First-principles data

r2SCAN molecular dynamics predicts that the recoil ejection of SiI from the surface of Si(111) with singly terminated top-layer atoms (0.9 per nm² carrying I instead of H, any others keeping H) (COM kick to SiI along the outward normal, E_recoil = 30.81 eV, 3 Si-Si bonds to slab, group's Si at depth 2.49 Å from topmost atom, A_cell = 1.15 nm², T = 0 K, one run) has a kinetic energy of the SiI along the normal (at 8.57 fs) of 29.92 eV, a kinetic energy of the SiI along the normal (at 17.36 fs) of 27.71 eV, a kinetic energy of the SiI along the normal (at 26.26 fs) of 25.43 eV, a kinetic energy of the SiI along the normal (at 35.29 fs) of 23.97 eV, a kinetic energy of the SiI along the normal (at 44.46 fs) of 22.96 eV and a kinetic energy of the SiI along the normal (at 53.79 fs) of 21.99 eV.